{"formula": "gaseous HiPr-fmd", "case": "name: N,N'-diisopropylformamidine", "xc": "ωB97M-V//ωB97X-D3(BJ)", "vertical ionization energy [eV]": 8.18, "adiabatic ionization energy [eV]": 7.87}
{"formula": "gaseous Sr(allyl)2", "case": "name: bis(allyl)strontium", "xc": "ωB97M-V//ωB97X-D3(BJ)", "remark": "not checked against measurements", "vertical ionization energy [eV]": 7.11, "adiabatic ionization energy [eV]": 6.50, "adiabatic electron affinity [eV]": 0.31, "anion vertical detachment energy [eV]": 0.52}
{"formula": "gaseous SnMe3(O2CH)", "case": "name: (formato)trimethyltin", "xc": "r2SCAN-D4//ωB97X-D3(BJ)", "remark": "not checked against measurements", "vertical ionization energy [eV]": 9.27, "adiabatic ionization energy [eV]": 8.33, "adiabatic electron affinity (the anion is rearranged) [eV]": 0.21, "anion vertical detachment energy (the anion is rearranged) [eV]": 1.93}
{"formula": "gaseous TiBr2", "case": "name: titanium dibromide", "xc": "r2SCAN-D4//ωB97X-D3(BJ)", "vertical ionization energy [eV]": 8.15}
{"formula": "gaseous AgCl(CNMe)", "case": "name: chloro(methyl isocyanide)silver", "xc": "ωB97M-V//ωB97X-D3(BJ)", "remark": "not checked against measurements", "vertical ionization energy [eV]": 9.15, "adiabatic ionization energy [eV]": 9.08, "adiabatic electron affinity [eV]": 0.57, "anion vertical detachment energy [eV]": 1.66}
{"formula": "gaseous Ru(CO)4(PF3)", "case": "name: tetracarbonyl(trifluorophosphine)ruthenium", "xc": "r2SCAN-D4//ωB97X-D3(BJ)", "remark": "not checked against measurements", "vertical ionization energy [eV]": 8.55, "adiabatic ionization energy [eV]": 7.69, "adiabatic electron affinity [eV]": 1.09, "anion vertical detachment energy [eV]": 2.39}
{"formula": "gaseous Sn(acac)", "case": "name: (acetylacetonato)tin", "xc": "PBE0-D3(BJ)//ωB97X-D3(BJ)", "remark": "not checked against measurements", "vertical ionization energy [eV]": 5.79, "adiabatic ionization energy [eV]": 5.62, "vertical electron affinity [eV]": 0.16}
{"formula": "gaseous PtCl4", "case": "name: platinum tetrachloride", "xc": "CCSD(T)//ωB97X-D3(BJ)", "remark": "not checked against measurements", "vertical ionization energy [eV]": 10.99, "vertical electron affinity [eV]": 5.09, "adiabatic electron affinity [eV]": 5.25, "anion vertical detachment energy [eV]": 5.35}